DFT results

rVV10 predicts that ordered MoS0.5Se1.5 (P-3m1) (keeping the Ti2SSe3 lattice) has a lowest zone-centre optic mode frequency (negative when imaginary) of -238.0 cm^-1.

DFT-r2SCAN predicts that Cu6SnWSe4S4 (Imm2) ((010) biaxial strain, ε = +0.8%) has a lowest zone-centre optic mode frequency (negative when imaginary) of 49.54 cm^-1.

DFT-r2SCAN predicts that K2PtSe2 (Cmc21) (keeping the K2PtS2 lattice) has a lowest zone-centre optic mode frequency (negative when imaginary) of 20.62 cm^-1, an average ε_∞ of 5.521 and a directionally averaged long-wavelength refractive index of 2.350.

DFT-r2SCAN predicts that OsIn3 (P42/mnm) has a lowest zone-centre optic mode frequency (negative when imaginary) of 50.07 cm^-1.

DFT-PBEsol predicts that wurtzite magnesium telluride (+1.5% biaxial strain in (0001), no Poisson relaxation) has a lowest zone-centre optic mode frequency (negative when imaginary) of 38.66 cm^-1.

DFT-r2SCAN predicts that TiPt2In (Fm-3m) (keeping the TiNi2In lattice) has a lowest zone-centre optic mode frequency (negative when imaginary) of 100.6 cm^-1.

DFT-PBEsol predicts that ordered Mg0.2Cd0.2Hg0.6Se (R3m) has a lowest zone-centre optic mode frequency (negative when imaginary) of 17.61 cm^-1.

DFT-PBEsol predicts that Pb3SnSe2Te2 (R3m) has a lowest zone-centre optic mode frequency (negative when imaginary) of 38.21 cm^-1, an average lattice thermal conductivity at 300 K of 1.115 W/(m K), a basal-plane (⊥ c) lattice thermal conductivity at T = 300 K of 1.075 W/(m K), a phonon thermal conductivity along the c-axis at 300 K of 1.196 W/(m K) and a κ_l,avg (300 K, no isotope scattering) of 1.118 W/(m K).